a-InGaZnO (In:Ga:Zn = 1:1:2), O atom (neighbours Ga at 1.89 Å (which has 4 O), Zn at 2.07 Å (5 O), In at 2.21 Å (6 O), In at 2.34 Å (4 O); 3.55 Å from the defect) at an O vacancy holding one H (charge 0; as H on metal; the missing O was bonded to 1 In and 3 Zn; nearest metals Zn at 1.7 Å, In at 1.9 Å, Zn at 2.1 Å, Zn at 2.6 Å and Zn at 3.5 Å)
functional: LAK on r2SCAN geometries
remark: not checked against measurements; a learned potential made the glass; it may ionize in a larger cell; this form is never the stable one in HSE06
¹⁷O Fermi contact term: -82.0 MHz
¹⁷O hyperfine coupling A_xx (smallest-magnitude principal value): -71.0 MHz
intermediate-magnitude principal value of the ¹⁷O hyperfine tensor: -71.0 MHz
principal value of A(¹⁷O) with the largest magnitude: -103 MHz

amorphous In-Ga-Zn oxide (In:Ga:Zn = 2:3:1), O atom (neighbours Zn at 1.97 Å (which has 4 O), In at 2.13 Å (5 O), In at 2.25 Å (6 O), In at 2.49 Å (4 O); 2.1 Å from the defect) at an O vacancy (charge +1; the missing O was bonded to 2 In and 1 Ga; nearest metals In at 1.7 Å, Ga at 1.8 Å, In at 2.5 Å, Ga at 2.9 Å and Zn at 3.0 Å)
functional: r2SCAN
remark: not checked against measurements; a learned potential made the glass; this form is never the stable one in HSE06
¹⁷O Fermi contact term: -82.0 MHz
¹⁷O hyperfine coupling A_xx (smallest-magnitude principal value): -68.0 MHz
intermediate-magnitude principal value of the ¹⁷O hyperfine tensor: -69.0 MHz
principal value of A(¹⁷O) with the largest magnitude: -108 MHz

amorphous In-Zn-O with In:Zn = 1:5, O atom (neighbours Zn at 1.97 Å (which has 4 O), Zn at 2.05 Å (4 O), Zn at 2.07 Å (4 O), In at 2.18 Å (3 O); 2.74 Å from the defect) at an O vacancy holding one H (charge 0; as H on metal; the missing O was bonded to 1 In and 2 Zn; nearest metals In at 1.7 Å, Zn at 2.2 Å, Zn at 2.5 Å, Zn at 2.6 Å and Zn at 3.1 Å)
functional: r2SCAN
remark: not checked against measurements; a learned potential made the glass; this form is never the stable one in HSE06
¹⁷O Fermi contact term: -28.3 MHz
¹⁷O hyperfine coupling A_xx (smallest-magnitude principal value): -14.7 MHz
intermediate-magnitude principal value of the ¹⁷O hyperfine tensor: -14.9 MHz
principal value of A(¹⁷O) with the largest magnitude: -55.4 MHz

amorphous Ga-Zn oxide (Ga:Zn = 1:2), O atom (neighbours Ga at 1.84 Å (which has 4 O), Zn at 1.93 Å (3 O), Zn at 2.14 Å (4 O); 2.18 Å from the defect) at an O vacancy holding one H (charge 0; as H on metal; the missing O was bonded to 1 Ga and 2 Zn; nearest metals Ga at 1.8 Å, Zn at 1.9 Å, Zn at 2.1 Å, Zn at 3.0 Å and Ga at 3.4 Å)
functional: LAK on r2SCAN geometries
remark: not checked against measurements; a learned potential made the glass; this form is never the stable one in HSE06
¹⁷O Fermi contact term: -36.4 MHz
¹⁷O hyperfine coupling A_xx (smallest-magnitude principal value): -26.4 MHz
intermediate-magnitude principal value of the ¹⁷O hyperfine tensor: -26.7 MHz
principal value of A(¹⁷O) with the largest magnitude: -56.2 MHz

amorphous In-Ga-Zn oxide (In:Ga:Zn = 4:2:3), O atom (neighbours Ga at 1.80 Å (which has 4 O), Ga at 1.84 Å (3 O), In at 2.21 Å (6 O); 2.9 Å from the defect) at an O vacancy (charge +1; the missing O was bonded to 1 In, 1 Ga and 2 Zn; nearest metals Ga at 1.9 Å, Zn at 2.2 Å, Zn at 2.2 Å, In at 2.9 Å and Ga at 3.2 Å)
functional: HSE06 on r2SCAN geometries
remark: not checked against measurements; a learned potential made the glass; this form is never the stable one in HSE06
¹⁷O Fermi contact term: -30.5 MHz
¹⁷O hyperfine coupling A_xx (smallest-magnitude principal value): -21.9 MHz
intermediate-magnitude principal value of the ¹⁷O hyperfine tensor: -22.6 MHz
principal value of A(¹⁷O) with the largest magnitude: -47.0 MHz

amorphous Ga-Zn-O with Ga:Zn = 1:5, O atom (neighbours Zn at 1.89 Å (which has 2 O), Zn at 1.97 Å (4 O), Zn at 2.00 Å (4 O), Zn at 2.12 Å (4 O); 3.31 Å from the defect) at an O vacancy (charge +1; the missing O was bonded to 4 Zn; nearest metals Zn at 1.7 Å, Zn at 1.9 Å, Zn at 2.1 Å, Zn at 2.5 Å and Zn at 3.4 Å)
functional: r2SCAN
remark: not checked against measurements; a learned potential made the glass; this form is never the stable one in HSE06
¹⁷O Fermi contact term: -34.3 MHz
¹⁷O hyperfine coupling A_xx (smallest-magnitude principal value): -19.5 MHz
intermediate-magnitude principal value of the ¹⁷O hyperfine tensor: -19.8 MHz
principal value of A(¹⁷O) with the largest magnitude: -63.6 MHz

amorphous In-Ga-O with In:Ga = 1:2, O atom (neighbours Ga at 1.94 Å (which has 5 O), In at 2.04 Å (3 O), In at 2.29 Å (7 O); 4.13 Å from the defect) at an O vacancy (charge +1; the missing O was bonded to 1 In and 2 Ga; nearest metals Ga at 1.5 Å, Ga at 2.1 Å, In at 2.2 Å, Ga at 3.4 Å and Ga at 3.4 Å)
functional: r2SCAN
remark: not checked against measurements; a learned potential made the glass; this form is never the stable one in HSE06
¹⁷O Fermi contact term: -12.2 MHz
¹⁷O hyperfine coupling A_xx (smallest-magnitude principal value): -0.6 MHz
intermediate-magnitude principal value of the ¹⁷O hyperfine tensor: -1.5 MHz
principal value of A(¹⁷O) with the largest magnitude: -34.5 MHz

a-InGaZnO (In:Ga:Zn = 1:2:1), O atom (neighbours Ga at 1.83 Å (which has 5 O), In at 2.08 Å (5 O), In at 2.35 Å (5 O); 3.04 Å from the defect) at an O vacancy (charge +1; the missing O was bonded to 1 In and 2 Ga; nearest metals In at 1.7 Å, Ga at 2.0 Å, Ga at 2.0 Å, Ga at 3.6 Å and Ga at 3.8 Å)
functional: HSE06 on r2SCAN geometries
remark: not checked against measurements; a learned potential made the glass; this form is never the stable one in HSE06
¹⁷O Fermi contact term: -64.2 MHz
¹⁷O hyperfine coupling A_xx (smallest-magnitude principal value): -56.6 MHz
intermediate-magnitude principal value of the ¹⁷O hyperfine tensor: -56.8 MHz
principal value of A(¹⁷O) with the largest magnitude: -79.1 MHz

amorphous Ga-Zn-O with Ga:Zn = 5:1, O atom (neighbours Ga at 1.84 Å (which has 4 O), Ga at 1.87 Å (2 O), Ga at 1.89 Å (4 O); 2.82 Å from the defect) at an O vacancy holding one H (charge 0; as H on metal; the missing O was bonded to 3 Ga; nearest metals Ga at 1.6 Å, Ga at 1.8 Å, Ga at 2.3 Å, Ga at 3.4 Å and Ga at 3.5 Å)
functional: HSE06 on r2SCAN geometries
remark: not checked against measurements; a learned potential made the glass; this form is never the stable one in HSE06
¹⁷O Fermi contact term: -48.8 MHz
¹⁷O hyperfine coupling A_xx (smallest-magnitude principal value): -42.1 MHz
intermediate-magnitude principal value of the ¹⁷O hyperfine tensor: -42.3 MHz
principal value of A(¹⁷O) with the largest magnitude: -61.9 MHz

amorphous In-Zn-O with In:Zn = 5:1, O atom (neighbours In at 2.09 Å (which has 5 O), In at 2.17 Å (6 O), In at 2.22 Å (5 O); 3.27 Å from the defect) at an O vacancy (charge +1; the missing O was bonded to 3 In; nearest metals In at 2.3 Å, In at 2.4 Å, In at 2.8 Å, In at 3.0 Å and In at 3.2 Å)
functional: LAK on r2SCAN geometries
remark: not checked against measurements; a learned potential made the glass; it may ionize in a larger cell; this form is never the stable one in HSE06
¹⁷O Fermi contact term: -54.6 MHz
¹⁷O hyperfine coupling A_xx (smallest-magnitude principal value): -44.4 MHz
intermediate-magnitude principal value of the ¹⁷O hyperfine tensor: -45.0 MHz
principal value of A(¹⁷O) with the largest magnitude: -74.3 MHz

a-InGaZnO (In:Ga:Zn = 2:1:1), O atom (neighbours Zn at 2.07 Å (which has 4 O), In at 2.10 Å (5 O), In at 2.11 Å (5 O), In at 2.40 Å (6 O); 3.09 Å from the defect) at an O vacancy (charge +1; the missing O was bonded to 3 In and 1 Zn; nearest metals In at 2.1 Å, Zn at 2.2 Å, In at 2.2 Å, In at 2.6 Å and Ga at 3.3 Å)
functional: LAK on r2SCAN geometries
remark: not checked against measurements; a learned potential made the glass; it may ionize in a larger cell; this form is never the stable one in HSE06
¹⁷O Fermi contact term: -56.8 MHz
¹⁷O hyperfine coupling A_xx (smallest-magnitude principal value): -49.1 MHz
intermediate-magnitude principal value of the ¹⁷O hyperfine tensor: -49.3 MHz
principal value of A(¹⁷O) with the largest magnitude: -72.1 MHz

amorphous In-Ga-Zn oxide (In:Ga:Zn = 3:1:1), O atom (neighbours Ga at 1.90 Å (which has 4 O), In at 2.27 Å (6 O), In at 2.37 Å (4 O), In at 2.40 Å (5 O); 3.03 Å from the defect) at an O vacancy (charge +1; the missing O was bonded to 3 In and 1 Ga; nearest metals In at 1.9 Å, Ga at 2.0 Å, In at 2.7 Å, In at 2.7 Å and In at 3.6 Å)
functional: LAK on r2SCAN geometries
remark: not checked against measurements; a learned potential made the glass; this form is never the stable one in HSE06
¹⁷O Fermi contact term: -56.0 MHz
¹⁷O hyperfine coupling A_xx (smallest-magnitude principal value): -45.0 MHz
intermediate-magnitude principal value of the ¹⁷O hyperfine tensor: -45.4 MHz
principal value of A(¹⁷O) with the largest magnitude: -77.5 MHz

a-InGaZnO (In:Ga:Zn = 3:2:1), O atom (neighbours Ga at 1.80 Å (which has 3 O), Ga at 1.88 Å (5 O), Zn at 2.05 Å (4 O); 1.83 Å from the defect) at an O vacancy (charge +1; the missing O was bonded to 1 In, 1 Ga and 1 Zn; nearest metals Zn at 2.1 Å, In at 2.4 Å, Ga at 2.4 Å, Ga at 2.6 Å and Zn at 3.2 Å)
functional: LAK on r2SCAN geometries
remark: not checked against measurements; a learned potential made the glass; this form is never the stable one in HSE06
¹⁷O Fermi contact term: -42.1 MHz
¹⁷O hyperfine coupling A_xx (smallest-magnitude principal value): -29.4 MHz
intermediate-magnitude principal value of the ¹⁷O hyperfine tensor: -29.5 MHz
principal value of A(¹⁷O) with the largest magnitude: -67.4 MHz

low-density amorphous structure of InGaZnO₄ at 4.75 grams per cubic centimetre, O atom (neighbours Ga at 1.86 Å (which has 3 O), Zn at 2.01 Å (4 O), In at 2.22 Å (5 O); 3.04 Å from the defect) at an O vacancy (charge +1; the missing O was bonded to 2 In and 1 Ga; nearest metals Ga at 1.8 Å, In at 2.3 Å, In at 2.6 Å, Zn at 2.7 Å and Ga at 3.1 Å)
functional: r2SCAN
remark: not checked against measurements; a learned potential made the glass; this form is never the stable one in HSE06
¹⁷O Fermi contact term: -41.0 MHz
¹⁷O hyperfine coupling A_xx (smallest-magnitude principal value): -28.3 MHz
intermediate-magnitude principal value of the ¹⁷O hyperfine tensor: -28.8 MHz
principal value of A(¹⁷O) with the largest magnitude: -65.9 MHz

Ga₂O₃ in the amorphous state, O atom (neighbours Ga at 1.79 Å (which has 4 O), Ga at 1.86 Å (3 O), Ga at 1.89 Å (4 O); 2.98 Å from the defect) at an O vacancy (charge +1; the missing O was bonded to 3 Ga; nearest metals Ga at 1.8 Å, Ga at 2.1 Å, Ga at 3.0 Å, Ga at 3.2 Å and Ga at 3.3 Å)
functional: LAK on r2SCAN geometries
remark: not checked against measurements; a learned potential made the glass; this form is never the stable one in HSE06
¹⁷O Fermi contact term: -44.3 MHz
¹⁷O hyperfine coupling A_xx (smallest-magnitude principal value): -36.2 MHz
intermediate-magnitude principal value of the ¹⁷O hyperfine tensor: -36.6 MHz
principal value of A(¹⁷O) with the largest magnitude: -59.9 MHz

a-InGaZnO (In:Ga:Zn = 1:1:4), O atom (neighbours Ga at 1.85 Å (which has 3 O), Zn at 1.92 Å (4 O), In at 2.14 Å (6 O); 3.21 Å from the defect) at an O vacancy (charge +1; the missing O was bonded to 1 Ga and 2 Zn; nearest metals Zn at 1.8 Å, Ga at 1.9 Å, Zn at 2.3 Å, Zn at 3.5 Å and Zn at 3.6 Å)
functional: HSE06 on r2SCAN geometries
remark: not checked against measurements; a learned potential made the glass; this form is never the stable one in HSE06
¹⁷O Fermi contact term: -22.9 MHz
¹⁷O hyperfine coupling A_xx (smallest-magnitude principal value): -12.3 MHz
intermediate-magnitude principal value of the ¹⁷O hyperfine tensor: -12.6 MHz
principal value of A(¹⁷O) with the largest magnitude: -43.9 MHz